Simulation summary

| Compound | Space group | System | Functional | Remark | Result |
|---|---|---|---|---|---|
| TiPt2S5Se | Cm | uniaxial [100] strain of -0.75% | r2SCAN+D3(BJ) | - | strain energy Es 0.156 meV atom⁻¹; uniaxial stress (tension positive) -0.224 GPa |
| CoV | Pm-3m | -1% uniaxial strain along [110] | MEAM (force field) | - | strain energy Es 0.819 meV atom⁻¹; uniaxial stress (tension positive) -2.309 GPa |
| CrFe2Ni5 | I4/mmm | biaxially strained by -2% in the (001) plane | SevenNet-0 (machine-learned potential) | - | strain energy Es 4.758 meV atom⁻¹; mean in-plane stress σ∥ (positive = tensile) -3.651 GPa |
| Sr2UCu2S5 | C2/m | shear strain of +3% between the [001] and [010] directions | SevenNet-0 (machine-learned potential) | - | strain energy Es 1.036 meV atom⁻¹; shear stress component 0.510 GPa |
| Hg3SeTe2 | I-4m2 | shear strain of +2.4% between the [100] and [001] directions | PET-OMAD-S+D3(BJ) (machine-learned potential) | - | strain energy Es 0.995 meV atom⁻¹; shear stress component 0.420 GPa |
| Y4In2O | P2_1/m | biaxially strained by +2% in the (001) plane | MACE-MPA-0 (machine-learned potential) | - | strain energy Es 4.941 meV atom⁻¹; mean in-plane stress σ∥ (positive = tensile) 1.433 GPa |
| Ba2GaNbO6 | P4/mmm | -2.4% uniaxial strain along [100] | MACE-MPA-0 (machine-learned potential) | - | strain energy Es 5.572 meV atom⁻¹; uniaxial stress (tension positive) -5.513 GPa |
| CuAlSiTe4 | I-4 | biaxially strained by -2% in the (001) plane | r2SCAN | - | strain energy Es 3.268 meV atom⁻¹; mean in-plane stress σ∥ (positive = tensile) -0.879 GPa |
| SiGe3 | P3m1 | +3% biaxial strain in the (0001) plane | PET-MAD-S 1.6 (machine-learned potential) | - | strain energy Es 18.73 meV atom⁻¹; mean in-plane stress σ∥ (positive = tensile) 4.270 GPa |
| Ba2CdS3 | Pnma | shear strain of +5.4% between the [100] and [001] directions | rev-vdW-DF2 | - | strain energy Es 6.530 meV atom⁻¹; shear stress component 1.333 GPa |
| TiNiCu4Al2 | Pmmm | biaxially strained by +1% in the (010) plane | SevenNet-0 (machine-learned potential) | doubtful: it relaxed to a cell whose proportions differ from the given one's by over 8% | strain energy Es 1.276 meV atom⁻¹; mean in-plane stress σ∥ (positive = tensile) 1.636 GPa |
| Sn2PtTe6 | P-3m1 | biaxially strained by -1.2% in the (10-10) plane | rev-vdW-DF2 | doubtful | strain energy Es 1.800 meV atom⁻¹ |
| In3As2Sb | Immm | +1% biaxial strain in the (001) plane | PET-OMAD-S (machine-learned potential) | - | strain energy Es 1.138 meV atom⁻¹; mean in-plane stress σ∥ (positive = tensile) 0.756 GPa |
| SrCaIrPtSn4 | Amm2 | biaxially strained by +0.5% in the (001) plane | PET-OMat-S (machine-learned potential) | - | strain energy Es 0.446 meV atom⁻¹; mean in-plane stress σ∥ (positive = tensile) 0.597 GPa |
| ordered Ga0.8Al0.2Sb | Cm | biaxially strained by +1.6% in the (11-20) plane | PBEsol | - | strain energy Es 4.657 meV atom⁻¹; mean in-plane stress σ∥ (positive = tensile) 1.663 GPa |
| ZnMn2TiO6 | R3 | -0.75% biaxial strain in the (0001) plane | PET-OMat-S (machine-learned potential) | - | strain energy Es 1.264 meV atom⁻¹; mean in-plane stress σ∥ (positive = tensile) -2.515 GPa |
| BaNiO2 | Cmcm | +1.6% biaxial strain in the (100) plane | rigid-ion Morse (force field) | doubtful: it relaxed to a cell whose proportions differ from the given one's by over 8% | strain energy Es 3.337 meV atom⁻¹; mean in-plane stress σ∥ (positive = tensile) 1.881 GPa |
| B-Ta2O5 | C2/c | +1.5% uniaxial strain along [100] | PBEsol | - | strain energy Es 1.895 meV atom⁻¹; uniaxial stress (tension positive) 3.732 GPa |
| CuInSe2 | R-3m | biaxially strained by -1.5% in the (0001) plane | HISS | - | strain energy Es 4.271 meV atom⁻¹; mean in-plane stress σ∥ (positive = tensile) -2.259 GPa |
| InGaMgO4 | R3m | +1.6% (0001) biaxial strain, out-of-plane dimension fixed | optB88-vdW | - | strain energy Es 6.506 meV atom⁻¹; mean in-plane stress σ∥ (positive = tensile) 5.064 GPa |
| U2Pt2Sn | P4/mbm | shear strain of +4.5% between the [100] and [001] directions | r2SCAN | doubtful | strain energy Es 3.648 meV atom⁻¹; shear stress component 1.870 GPa |
| Ga2Al4P5As | P3m1 | -4.5% biaxial strain in the (0001) plane | PET-OMAD-S (machine-learned potential) | - | strain energy Es 47.95 meV atom⁻¹; mean in-plane stress σ∥ (positive = tensile) -8.667 GPa |
| ordered Ga0.8Al0.2P | R3m | biaxially strained by +1.6% in the (0001) plane | PET-OMAD-S+D3(BJ) (machine-learned potential) | - | strain energy Es 5.695 meV atom⁻¹; mean in-plane stress σ∥ (positive = tensile) 2.824 GPa |
| CdHg4Se3STe | C2221 | -2% biaxial strain in the (010) plane | r2SCAN | - | strain energy Es 3.051 meV atom⁻¹; mean in-plane stress σ∥ (positive = tensile) -0.826 GPa |
| orthorhombic perovskite SrZrO3 | Pnma | uniaxial [100] strain of +2.4% | PET-OMAD-S (machine-learned potential) | - | strain energy Es 4.803 meV atom⁻¹; uniaxial stress (tension positive) 4.671 GPa |
| Ba3In2As2P2 | Cm | biaxially strained by +1.5% in the (001) plane | SOGGA | doubtful: it relaxed to a cell whose proportions differ from the given one's by over 8% | strain energy Es 2.518 meV atom⁻¹; mean in-plane stress σ∥ (positive = tensile) 1.019 GPa |
| SnCd3Se4 | I4/mmm | biaxially strained by -1% in the (001) plane | PET-MAD-S 1.6 (machine-learned potential) | - | strain energy Es 1.779 meV atom⁻¹; mean in-plane stress σ∥ (positive = tensile) -1.221 GPa |
| Ba2RhPdSn4 | Amm2 | +1.5% biaxial strain in the (100) plane | SevenNet-0 (machine-learned potential) | - | strain energy Es 1.337 meV atom⁻¹; mean in-plane stress σ∥ (positive = tensile) 0.521 GPa |
| Fr2ZnCdAs2 | P-6m2 | +1.5% biaxial strain in the (0001) plane, other dimensions held | r2SCAN | - | strain energy Es 4.594 meV atom⁻¹; mean in-plane stress σ∥ (positive = tensile) 1.372 GPa |
| Cu7PtAu | Imm2 | +2.4% (100) biaxial strain, out-of-plane dimension fixed | PET-MAD-S 1.6 (machine-learned potential) | - | strain energy Es 13.62 meV atom⁻¹; mean in-plane stress σ∥ (positive = tensile) 6.832 GPa |
| InCuTiCl6 | P312 | biaxially strained by +1.5% in the (0001) plane | PET-OMAD-S (machine-learned potential) | - | strain energy Es 1.316 meV atom⁻¹; mean in-plane stress σ∥ (positive = tensile) 0.566 GPa |
| Y3GaO6 | Cmc2_1 | biaxially strained by +2% in the (001) plane | r2SCAN | - | strain energy Es 8.439 meV atom⁻¹; mean in-plane stress σ∥ (positive = tensile) 5.172 GPa |